## Si dangling bond backed by two Si and one O near the SiO2/Si0.75Ge0.25(001) interface, with the Si0.75Ge0.25 strained to Si, 0.7 Å into the Si0.75Ge0.25 from interface 2, total charge 0, reaction: Si-H + HF → Si-F + H2
DFT-r2SCAN results
remark: one path at one site in one model; an end point may not be fully relaxed; not checked against measurements
energy barrier from the initial state to the transition state: 1.23 eV

## dissociation of adsorbed CH2C(C)CH2 into adsorbed CH2C(C)CH and H on Ru(0001)
harmonic transition-state theory on rev-vdW-DF2 results
remark: this method missed its lab check on barriers
log10 of the forward rate coefficient in s⁻¹ at 200 °C: 7.6
log10 of the forward rate coefficient in s⁻¹ at 300 °C: 8.6
log10 of the forward rate coefficient in s⁻¹ at 400 °C: 9.3
log10(k_rev/s⁻¹) at 300 °C, per site at unit coverages: 8.3

## an N vacancy near the interface of pseudomorphic Al0.25Ga0.75N on GaN(0001), 4.2 Å into the GaN from interface 1, the Ga face, (0001), of GaN against Al0.25Ga0.75N, at a site bonded to 4 Ga
DFT-HSE06 results
remark: one site in one model
net spin magnetic moment in charge state +3: 0.00 Bohr magnetons
closest Ga–Ga distance across the vacancy at charge +3: 3.88 Å

## ZrNiSb (Pnma), r2SCAN-relaxed structure, b < a < c
LAK results
product of bulk resistivity and electron mean free path for current along a, with constant mean free path: 15.2 ×10⁻¹⁶ Ω m²
ρ₀λ product along b (constant mean free path approximation): 24.2 ×10⁻¹⁶ Ω m²
(ρ₀λ)_c, constant mean free path: 29.6 ×10⁻¹⁶ Ω m²
resistivity times electron mean free path (same λ for all states, from the directional mean of the conductivity): 21.3 ×10⁻¹⁶ Ω m²

## t-phase (P42/nmc) ZrO2 with Ce dopants on 12.5% of cation sites filling adjacent cation planes in turn, planes normal to b in the polar phase, Zr28Ce4O64 periodic cell, no epitaxial constraint, relaxed lattice
r2SCAN+rVV10 results
mass density ρ: 6.240 g/cm³
effective frequency of the polar phonons: 213 cm⁻¹

## the reaction MoF6* + AlH3* → MoF5* + AlH3F* on Mo(110)
harmonic transition-state theory on RPBE//rev-vdW-DF2 results
remark: an adsorbed state has a lower form, perhaps behind a barrier; only an estimate, as no saddle converged; a reactant or product has no intact minimum; further bonds break past the saddle
log10 of the forward rate constant in site⁻¹ s⁻¹ at 200 °C and unit coverages: -0.8
log10 of the forward rate constant in site⁻¹ s⁻¹ at 300 °C and unit coverages: 1.5
log10 of the forward rate constant in site⁻¹ s⁻¹ at 400 °C and unit coverages: 3.1

## alpha-cristobalite SiO2 (101) surface carrying 4.9 × 10¹⁴ NH2/cm², band of the symmetric N-H stretch of weakly hydrogen-bonded NH2 bonded to Si (one mode per cell) at the reacting site before the step N-H* + SiMe3(NMe2) → N-SiMe3* + HNMe2, lateral cell size 1.6 nm²
DFT-PBEsol results
remark: not checked against measurements; one of several forms of this termination
IR intensity per cell with the field normal to the surface: 0.1 km/mol

## anatase TiO2, Fe at the Ti position, charge 0, spin 2, about D2d symmetry, nucleus: O with 1 Fe at 1.83 Å and 2 Ti at 2.01 Å, 1.83 Å from the atom with the most spin, mean of 2 alike
PBEsol on HSE06 geometries results
¹⁷O Fermi contact term: -3.51 MHz
¹⁷O axial hyperfine parameter b with A∥ = a + 2b: 4.16 MHz
¹⁷O quadrupolar coupling constant CQ: -3.08 MHz
integrated spin magnetization in the atom's Voronoi volume: 0.099 electrons

## CaNiIn2 (Cmcm), r2SCAN cell and atomic positions, with b > c > a
r2SCAN + SOC results
specific Sharvin conductance, (111) plane: 0.517 ×10¹⁵ S/m²

## ScOsGe (P-62m), r²SCAN geometry
DFT-PBEsol results
specific Sharvin conductance, (0001) plane: 0.521 ×10¹⁵ S/m²
specific Sharvin conductance, (10-10) plane: 0.0771 ×10¹⁵ S/m²
specific Sharvin conductance, (11-20) plane: 0.0783 ×10¹⁵ S/m²
specific Sharvin conductance, (10-11) plane: 0.453 ×10¹⁵ S/m²

## Si, Ga–vacancy pair, total magnetic moment 0 μB for q = +1 and 1 μB for q = 0
HISS + one-dimensional multiphonon theory with HSE06 coupling results
remark: the carrier changes its orbital on the way; such values missed their lab check badly, and real capture can be far faster
σp(T = 300 K) for direct multiphonon capture of a hole at a defect of charge 0: 3e-15 cm²

## reaction Rh(cod)(Cp)* + O* → Rh(cod)* + cyclo[CH(O)CHCHCHCH]* on Rh(111), cod: 1,5-cyclooctadiene
r2SCAN+rVV10//rev-vdW-DF2 results
remark: the same calculation in rev-vdW-DF2 missed its lab check; the energy of spin polarization is rev-vdW-DF2's; only an estimate, as no saddle converged; the slab's lower magnetic state isn't used
energy barrier measured from the isolated adsorbed reactants: 1.10 eV

## amorphous InGaZnO4 with a low mass density of 5.53 g cm⁻³, O atom (bonded to 3 In and 1 Zn; 3.42 Å from the defect) at an O vacancy (charge 0; the missing O was bonded to 1 In, 1 Ga and 1 Zn; nearest metals Zn at 2.2 Å, In at 2.2 Å, Ga at 2.6 Å, Zn at 3.2 Å and Zn at 3.3 Å)
DFT-r2SCAN results
remark: such values missed their lab check; a learned potential made the glass; it may ionize in a larger cell
electric quadrupole coupling constant C_Q of the O-17 nucleus: -1.80 MHz
EFG asymmetry parameter η: 0.32

## reaction SiHOCH(CH2N(CH3)2)(CH3)* → SiOCH(CH2N(CH3)2)(CH3)* + H* on Ni/Si-terminated NiSi(010) (axes b < a < c)
rev-vdW-DF2 results
remark: this method missed its lab check; the surface itself rearranges; the barrier may be too low, as DFT didn't follow the whole path
activation energy from the adsorbed reactant: 0.63 eV

## product complex of the gas-phase ligand exchange Ir(acac)(CO)2 + Zn(C2H5)2 → Ir(C2H5)(CO)2 + Zn(C2H5)(acac), singlet; acac: acetylacetonate
ωB97M-V//ωB97X-D3(BJ) results
remark: not checked against measurements
298 K enthalpy referenced to the isolated reactants: -49.1 kJ/mol

## the Σ3 (111)[1-10] symmetric tilt grain boundary in CsCl-type RhAl
DFT-r2SCAN results
remark: not checked against measurements
grain-boundary energy, γGB: 1.666 J m-2
boundary excess volume Vxs per unit area: 0.40 Å